Simulation summary

c-Si, substitutional Au impurity next to an interstitial H atom, charge +1, spin 1/2, about C1 symmetry, nucleus: Si with 4 Si at 2.36 to 2.37 Å, 3.8 Å from the atom with the most spin; r²SCAN on HSE06 geometries (remark: the isotropic part lacks core polarization); ²⁹Si Fermi contact term -17.2 MHz; A_dip(²⁹Si) (A∥ = A_iso + 2A_dip) -3.91 MHz